At the r2SCAN meta-GGA level, AgZr<sub>2</sub> in I4/mmm shows a Zr 4d orbital occupancy per atom of 3.1, an E<sub>F</sub>-referenced center of mass of the occupied Zr 4d partial DOS of -1.63 eV, an Ag 4d orbital occupancy per atom of 9.7 and an E<sub>F</sub>-referenced center of mass of the occupied Ag 4d partial DOS of -5.47 eV.